Computed values

compound	functional	calculated Eg^dir [eV]	density [g cm⁻³]	energy above the convex hull of competing phases [meV per atom]
rhombohedral perovskite CsGeBr₃	HSE06+D3	1.56	4.27	-27